DFT results

At the DFT (r2SCAN) level, CuNiS2 in Cmc21 shows a mean atomic volume of 16.3 Å^3/atom.
According to DFT (r2SCAN), Tb2Os2Al in Immm has a mean atomic volume of 20.6 Å^3/atom.
According to r²SCAN+D4, GeSiTe3 in P-31m has a mean atomic volume of 29.3 Å^3/atom.
According to DFT (r2SCAN), NbCuSi in Pnma has a mean atomic volume of 13.9 Å^3/atom.